Simulation summary

r²SCAN shifted to the HSE06 gap gives Ti₃La₄O₁₂ (P-1, triclinic) an absorption threshold for vertical transitions at α = 1 μm⁻¹ of 5.01 eV, a computed absorption onset energy minus bandgap of 0.15 eV, an absorption threshold for vertical transitions at α = 10 μm⁻¹ of 5.28 eV, a 589 nm absorption coefficient due to k-conserving transitions of 0.00 per μm and an ideal solar cell efficiency η (thickness L = 0.5 μm, direct absorption) of 0.0 %.
r²SCAN+rVV10 shifted to the HSE06 gap gives C₆H₉F₆NdO₉ (P-1, triclinic) (remark: 4f levels left out) an absorption threshold for vertical transitions at α = 1 μm⁻¹ of 6.60 eV, a computed absorption onset energy minus bandgap of 0.19 eV, an absorption threshold for vertical transitions at α = 10 μm⁻¹ of 7.27 eV, a 589 nm absorption coefficient due to k-conserving transitions of 0.00 per μm and an ideal solar cell efficiency η (thickness L = 0.5 μm, direct absorption) of 0.0 %.
r²SCAN+rVV10 shifted to the HSE06 gap gives C₁₃H₁₀N₂O (P2₁, monoclinic) an absorption threshold for vertical transitions at α = 1 μm⁻¹ of 3.69 eV, a computed absorption onset energy minus bandgap of 0.26 eV, an absorption threshold for vertical transitions at α = 10 μm⁻¹ of 3.71 eV, a 589 nm absorption coefficient due to k-conserving transitions of 0.00 per μm and an ideal solar cell efficiency η (thickness L = 0.5 μm, direct absorption) of 0.5 %.
r²SCAN+rVV10 shifted to the HSE06 gap predicts that C₇H₅ClO₃ (P2₁/c, monoclinic) has an absorption threshold for vertical transitions at α = 1 μm⁻¹ of 3.68 eV, a computed absorption onset energy minus bandgap of 0.06 eV, an absorption threshold for vertical transitions at α = 10 μm⁻¹ of 3.71 eV, a 589 nm absorption coefficient due to k-conserving transitions of 0.00 per μm and an ideal solar cell efficiency η (thickness L = 0.5 μm, direct absorption) of 0.6 %.
r²SCAN shifted to the HSE06 gap with spin–orbit coupling predicts that hilgardite-type Pb₂B₅O₉I has an absorption threshold for vertical transitions at α = 1 μm⁻¹ of 3.47 eV, a computed absorption onset energy minus bandgap of 0.04 eV, an absorption threshold for vertical transitions at α = 10 μm⁻¹ of 3.52 eV, a 589 nm absorption coefficient due to k-conserving transitions of 0.00 per μm and an ideal solar cell efficiency η (thickness L = 0.5 μm, direct absorption) of 1.4 %.
r²SCAN shifted to the HSE06 gap gives Au₂MgF₈ (I-4, tetragonal) an absorption threshold for vertical transitions at α = 1 μm⁻¹ of 4.46 eV, a computed absorption onset energy minus bandgap of 0.09 eV, an absorption threshold for vertical transitions at α = 10 μm⁻¹ of 4.80 eV, a 589 nm absorption coefficient due to k-conserving transitions of 0.00 per μm and an ideal solar cell efficiency η (thickness L = 0.5 μm, direct absorption) of 0.0 %.
r²SCAN+rVV10 shifted to the HSE06 gap predicts that ErO₂H₂Br (P2₁/m, monoclinic) (remark: 4f levels left out) has an absorption threshold for vertical transitions at α = 1 μm⁻¹ of 5.84 eV, a computed absorption onset energy minus bandgap of 0.60 eV, an absorption threshold for vertical transitions at α = 10 μm⁻¹ of 6.21 eV, a 589 nm absorption coefficient due to k-conserving transitions of 0.00 per μm and an ideal solar cell efficiency η (thickness L = 0.5 μm, direct absorption) of 0.0 %.
r²SCAN+rVV10 shifted to the HSE06 gap predicts that CsCeGeS4 (P21/m) has an absorption threshold for vertical transitions at α = 1 μm⁻¹ of 3.44 eV, a computed absorption onset energy minus bandgap of 0.18 eV, an absorption threshold for vertical transitions at α = 10 μm⁻¹ of 5.55 eV, a 589 nm absorption coefficient due to k-conserving transitions of 0.00 per μm and an ideal solar cell efficiency η (thickness L = 0.5 μm, direct absorption) of 0.5 %.
r²SCAN shifted to the HSE06 gap gives CsRbRe2O8 (R-3m) an absorption threshold for vertical transitions at α = 1 μm⁻¹ of 6.09 eV, a computed absorption onset energy minus bandgap of 0.12 eV, an absorption threshold for vertical transitions at α = 10 μm⁻¹ of 6.09 eV, a 589 nm absorption coefficient due to k-conserving transitions of 0.00 per μm and an ideal solar cell efficiency η (thickness L = 0.5 μm, direct absorption) of 0.0 %.
r²SCAN+rVV10 shifted to the HSE06 gap predicts that C11H12OS2 (P-1) has an absorption threshold for vertical transitions at α = 1 μm⁻¹ of 3.54 eV, a computed absorption onset energy minus bandgap of 0.42 eV, an absorption threshold for vertical transitions at α = 10 μm⁻¹ of 4.62 eV, a 589 nm absorption coefficient due to k-conserving transitions of 0.00 per μm and an ideal solar cell efficiency η (thickness L = 0.5 μm, direct absorption) of 1.5 %.
r²SCAN+rVV10 shifted to the HSE06 gap gives C₈H₂₀Cl₃NPd (C2/m, monoclinic) an absorption threshold for vertical transitions at α = 1 μm⁻¹ of 3.71 eV, a computed absorption onset energy minus bandgap of 0.36 eV, an absorption threshold for vertical transitions at α = 10 μm⁻¹ of 4.31 eV, a 589 nm absorption coefficient due to k-conserving transitions of 0.00 per μm and an ideal solar cell efficiency η (thickness L = 0.5 μm, direct absorption) of 0.4 %.
r²SCAN shifted to the HSE06 gap gives TlK₂BO₃ (Pmmn, orthorhombic) an absorption threshold for vertical transitions at α = 1 μm⁻¹ of 3.51 eV, a computed absorption onset energy minus bandgap of 0.02 eV, an absorption threshold for vertical transitions at α = 10 μm⁻¹ of 4.44 eV, a 589 nm absorption coefficient due to k-conserving transitions of 0.00 per μm and an ideal solar cell efficiency η (thickness L = 0.5 μm, direct absorption) of 1.2 %.
r²SCAN+U shifted to the HSE06 gap gives Mn(CO3)2 (P21/c) an absorption threshold for vertical transitions at α = 1 μm⁻¹ of 3.02 eV, a computed absorption onset energy minus bandgap of 0.07 eV, an absorption threshold for vertical transitions at α = 10 μm⁻¹ of 3.11 eV, a 589 nm absorption coefficient due to k-conserving transitions of 0.00 per μm and an ideal solar cell efficiency η (thickness L = 0.5 μm, direct absorption) of 4.1 %.
r²SCAN+rVV10 shifted to the HSE06 gap predicts that Sr2SiSe2S2 (P21/m) has an absorption threshold for vertical transitions at α = 1 μm⁻¹ of 3.75 eV, a computed absorption onset energy minus bandgap of 0.28 eV, an absorption threshold for vertical transitions at α = 10 μm⁻¹ of 4.48 eV, a 589 nm absorption coefficient due to k-conserving transitions of 0.00 per μm and an ideal solar cell efficiency η (thickness L = 0.5 μm, direct absorption) of 0.5 %.
r²SCAN+rVV10 shifted to the HSE06 gap gives GdKSeS (R3m, rhombohedral) an absorption threshold for vertical transitions at α = 1 μm⁻¹ of 3.47 eV, a computed absorption onset energy minus bandgap of 0.56 eV, an absorption threshold for vertical transitions at α = 10 μm⁻¹ of 3.59 eV, a 589 nm absorption coefficient due to k-conserving transitions of 0.00 per μm and an ideal solar cell efficiency η (thickness L = 0.5 μm, direct absorption) of 1.2 %.
r²SCAN+rVV10 shifted to the HSE06 gap predicts that TaTeBr9 (P21/m) has an absorption threshold for vertical transitions at α = 1 μm⁻¹ of 2.89 eV, a computed absorption onset energy minus bandgap of 0.13 eV, an absorption threshold for vertical transitions at α = 10 μm⁻¹ of 3.02 eV, a 589 nm absorption coefficient due to k-conserving transitions of 0.00 per μm and an ideal solar cell efficiency η (thickness L = 0.5 μm, direct absorption) of 5.9 %.
r²SCAN+rVV10 shifted to the HSE06 gap predicts that C₂₂H₂₂Cl₂CuN₂O₈S₂ (P-1, triclinic) has an absorption threshold for vertical transitions at α = 1 μm⁻¹ of 3.73 eV, a computed absorption onset energy minus bandgap of 0.71 eV, an absorption threshold for vertical transitions at α = 10 μm⁻¹ of 4.18 eV, a 589 nm absorption coefficient due to k-conserving transitions of 0.00 per μm and an ideal solar cell efficiency η (thickness L = 0.5 μm, direct absorption) of 0.3 %.
r²SCAN+U shifted to the HSE06 gap predicts that VFeMg₃₀O₃₂ (P4/mmm, tetragonal) has an absorption threshold for vertical transitions at α = 1 μm⁻¹ of 6.23 eV, a computed absorption onset energy minus bandgap of 3.05 eV, an absorption threshold for vertical transitions at α = 10 μm⁻¹ of 6.70 eV, a 589 nm absorption coefficient due to k-conserving transitions of 0.00 per μm and an ideal solar cell efficiency η (thickness L = 0.5 μm, direct absorption) of 0.0 %.
r²SCAN shifted to the HSE06 gap with spin–orbit coupling gives Pb₂Fr₃F₇ (I4/mmm, tetragonal) an absorption threshold for vertical transitions at α = 1 μm⁻¹ of 3.33 eV, a computed absorption onset energy minus bandgap of 0.01 eV, an absorption threshold for vertical transitions at α = 10 μm⁻¹ of 4.69 eV, a 589 nm absorption coefficient due to k-conserving transitions of 0.00 per μm and an ideal solar cell efficiency η (thickness L = 0.5 μm, direct absorption) of 2.0 %.
r²SCAN+rVV10 shifted to the HSE06 gap predicts that GaPb₂LiBr₆ (R3, rhombohedral) has an absorption threshold for vertical transitions at α = 1 μm⁻¹ of 3.33 eV, a computed absorption onset energy minus bandgap of 0.21 eV, an absorption threshold for vertical transitions at α = 10 μm⁻¹ of 3.96 eV, a 589 nm absorption coefficient due to k-conserving transitions of 0.00 per μm and an ideal solar cell efficiency η (thickness L = 0.5 μm, direct absorption) of 1.9 %.
r²SCAN shifted to the HSE06 gap predicts that Y2WO4(TeO3)2 (C2/c) has an absorption threshold for vertical transitions at α = 1 μm⁻¹ of 4.66 eV, a computed absorption onset energy minus bandgap of 0.10 eV, an absorption threshold for vertical transitions at α = 10 μm⁻¹ of 4.75 eV, a 589 nm absorption coefficient due to k-conserving transitions of 0.00 per μm and an ideal solar cell efficiency η (thickness L = 0.5 μm, direct absorption) of 0.0 %.
r²SCAN+U+rVV10 shifted to the HSE06 gap gives C14H28CoN2O12 (P-1) an absorption threshold for vertical transitions at α = 1 μm⁻¹ of 3.25 eV, a computed absorption onset energy minus bandgap of 0.03 eV, an absorption threshold for vertical transitions at α = 10 μm⁻¹ of 3.35 eV, a 589 nm absorption coefficient due to k-conserving transitions of 0.00 per μm and an ideal solar cell efficiency η (thickness L = 0.5 μm, direct absorption) of 1.8 %.
r²SCAN+U shifted to the HSE06 gap predicts that K2CoCr4O14·2H2O (P-1) has an absorption threshold for vertical transitions at α = 1 μm⁻¹ of 2.98 eV, a computed absorption onset energy minus bandgap of 0.03 eV, an absorption threshold for vertical transitions at α = 10 μm⁻¹ of 3.08 eV, a 589 nm absorption coefficient due to k-conserving transitions of 0.00 per μm and an ideal solar cell efficiency η (thickness L = 0.5 μm, direct absorption) of 4.8 %.
r²SCAN shifted to the HSE06 gap gives CsPaP₂O₈ (P-3, trigonal) an absorption threshold for vertical transitions at α = 1 μm⁻¹ of 4.99 eV, a computed absorption onset energy minus bandgap of 0.47 eV, an absorption threshold for vertical transitions at α = 10 μm⁻¹ of 5.05 eV, a 589 nm absorption coefficient due to k-conserving transitions of 0.00 per μm and an ideal solar cell efficiency η (thickness L = 0.5 μm, direct absorption) of 0.0 %.
r²SCAN shifted to the HSE06 gap gives BiPbIO₆ (P312, trigonal) an absorption threshold for vertical transitions at α = 1 μm⁻¹ of 3.24 eV, a computed absorption onset energy minus bandgap of 0.22 eV, an absorption threshold for vertical transitions at α = 10 μm⁻¹ of 3.64 eV, a 589 nm absorption coefficient due to k-conserving transitions of 0.00 per μm and an ideal solar cell efficiency η (thickness L = 0.5 μm, direct absorption) of 2.3 %.
r²SCAN+rVV10 shifted to the HSE06 gap gives C₆H₁₁N₂O₄P (P-1, triclinic) an absorption threshold for vertical transitions at α = 1 μm⁻¹ of 5.06 eV, a computed absorption onset energy minus bandgap of 0.20 eV, an absorption threshold for vertical transitions at α = 10 μm⁻¹ of 5.07 eV, a 589 nm absorption coefficient due to k-conserving transitions of 0.00 per μm and an ideal solar cell efficiency η (thickness L = 0.5 μm, direct absorption) of 0.0 %.
r²SCAN shifted to the HSE06 gap gives Nb₄Ti₂Ba₇O₂₁ (R-3m, rhombohedral) an absorption threshold for vertical transitions at α = 1 μm⁻¹ of 4.42 eV, a computed absorption onset energy minus bandgap of 0.39 eV, an absorption threshold for vertical transitions at α = 10 μm⁻¹ of 4.83 eV, a 589 nm absorption coefficient due to k-conserving transitions of 0.00 per μm and an ideal solar cell efficiency η (thickness L = 0.5 μm, direct absorption) of 0.0 %.
r²SCAN shifted to the HSE06 gap predicts that SrBiO₅N (Cm, monoclinic) has an absorption threshold for vertical transitions at α = 1 μm⁻¹ of 3.52 eV, a computed absorption onset energy minus bandgap of 0.25 eV, an absorption threshold for vertical transitions at α = 10 μm⁻¹ of 5.17 eV, a 589 nm absorption coefficient due to k-conserving transitions of 0.00 per μm and an ideal solar cell efficiency η (thickness L = 0.5 μm, direct absorption) of 1.1 %.
r²SCAN+rVV10 shifted to the HSE06 gap predicts that C₁₃H₁₃Br₃O₃ (P-1, triclinic) has an absorption threshold for vertical transitions at α = 1 μm⁻¹ of 4.53 eV, a computed absorption onset energy minus bandgap of 0.14 eV, an absorption threshold for vertical transitions at α = 10 μm⁻¹ of 6.07 eV, a 589 nm absorption coefficient due to k-conserving transitions of 0.00 per μm and an ideal solar cell efficiency η (thickness L = 0.5 μm, direct absorption) of 0.0 %.
r²SCAN+rVV10 shifted to the HSE06 gap gives C₃H₇O₂N (P-1, triclinic) an absorption threshold for vertical transitions at α = 1 μm⁻¹ of 7.57 eV, a computed absorption onset energy minus bandgap of 0.06 eV, an absorption threshold for vertical transitions at α = 10 μm⁻¹ of 7.66 eV, a 589 nm absorption coefficient due to k-conserving transitions of 0.00 per μm and an ideal solar cell efficiency η (thickness L = 0.5 μm, direct absorption) of 0.0 %.
r²SCAN+rVV10 shifted to the HSE06 gap gives C8H12O8Si (P-421c) an absorption threshold for vertical transitions at α = 1 μm⁻¹ of 6.89 eV, a computed absorption onset energy minus bandgap of 0.37 eV, an absorption threshold for vertical transitions at α = 10 μm⁻¹ of 7.98 eV, a 589 nm absorption coefficient due to k-conserving transitions of 0.00 per μm and an ideal solar cell efficiency η (thickness L = 0.5 μm, direct absorption) of 0.0 %.
r²SCAN+U shifted to the HSE06 gap predicts that VCrSc₂O₆ (R3, rhombohedral) has an absorption threshold for vertical transitions at α = 1 μm⁻¹ of 3.23 eV, a computed absorption onset energy minus bandgap of 0.04 eV, an absorption threshold for vertical transitions at α = 10 μm⁻¹ of 4.22 eV, a 589 nm absorption coefficient due to k-conserving transitions of 0.00 per μm and an ideal solar cell efficiency η (thickness L = 0.5 μm, direct absorption) of 0.8 %.